DFT results

We ran DFT (r2SCAN) on RuRhGa2 (space group P4/mmm) and found that its average volume per atom is 13.4 Å3/atom.

When KSrMoF6 (space group P-31c) is calculated with r2SCAN+U, the V_zz(K) is 1.17 ×10²¹ V/m², the EFG asymmetry parameter η at the K site is 0.00, the unsigned quadrupole coupling constant (QCC) of K is 1.70 MHz, the highest-frequency K NQR line is 0.851 MHz, the V_zz(Sr) is 8.38 ×10²¹ V/m² and the EFG asymmetry parameter η at the Sr site is 0.00.

When HgCd3Br8 (space group R-3m) is calculated with r2SCAN+rVV10, the hole effective mass in the ab plane is 2.0 m_e and the c-axis hole mass m_h,c is 1.6 m_e.

We ran GW (G0W0 from r2SCAN) on AgHg2AlS4 (space group I-42m) and found that its spectral weight of the quasiparticle peak at the VBM is 0.74 and its Z_CBM is 0.78.

We ran DFT (r2SCAN) on Cs2Tl3OsO6 (space group C2/m) and found that its Tl 6s PDOS at E_F (states/eV/Tl atom) is 0.024, its Tl 6p PDOS at E_F (states/eV/Tl atom) is 0.11, its Os 5d PDOS at E_F (states/eV/Os atom) is 1.12 and its O 2p PDOS at E_F (states/eV/O atom) is 0.20.

When Y8IrZn2 (space group C2/m) is calculated with DFT (r2SCAN), the elastic constant C46 is 3.9 GPa.

We ran DFT (r2SCAN) on Ca2Ni3Zn (space group P63/mmc) and found that its free-carrier plasma frequency is 2.99 eV, its root mean square (RMS) electron velocity on the Fermi surface is 3.03 ×10⁵ m/s, its ρ_0λ product is 18.1 ×10⁻¹⁶ Ω m², its smallest intraband plasma frequency is 2.82 eV, its maximum plasma frequency is 3.31 eV and its resistivity × MFP along the best axis is 16.0 ×10⁻¹⁶ Ω m².

When CsCu2F4 (space group C2/c) is calculated with r2SCAN+U, the ΔH_f is -2.00 eV/atom.